When cleavage fracture on a (111) plane decorated with Ru_Ir substitutional defects in iridium [Fm-3m, no. 225] (3.91 Ru per nm² or 1 per 4 primitive cells of the plane, neutral cell, cut between atomic planes 2.22 Å apart) is calculated with PBEsol on rescaled r2SCAN geometries (remark: the same calculation in r2SCAN missed its lab check; may be of another magnetic state), the change in relaxed work of separation per Ru atom (bulk-to-surface segregation energy, negative if embrittling) is 0.27 eV and the relative change in relaxed cleavage energy compared with the pristine crystal is 3.1 %.
We ran RPBE on rescaled r2SCAN geometries on cleavage fracture on a (111) plane decorated with Ru_Cu substitutional defects in copper [Fm-3m, no. 225] (18.09 Ru per nm² or 1 per primitive cell of the plane, neutral cell, cut between atomic planes 2.06 Å apart) (remark: the same calculation in r2SCAN missed its lab check; may be of another magnetic state) and found that its change in relaxed work of separation per Ru atom (bulk-to-surface segregation energy, negative if embrittling) is 0.25 eV and its relative change in relaxed cleavage energy compared with the pristine crystal is 31.1 %.